First-principles data

With scalar-relativistic ωB97M-V, we obtain for a single gas-phase pair of neutral Be and Os atoms (lowest electronic state found, head-on collision, by centre-of-mass energy) (remark: not checked against measurements; lacks spin-orbit coupling, which matters here) an internuclear separation at closest approach for E = 1 eV of 1.535 Å, an internuclear separation at closest approach for E = 3 eV of 1.439 Å, an internuclear separation at closest approach for E = 10 eV of 1.260 Å, an internuclear separation at closest approach for E = 30 eV of 1.034 Å and an internuclear separation at closest approach for E = 100 eV of 0.789 Å.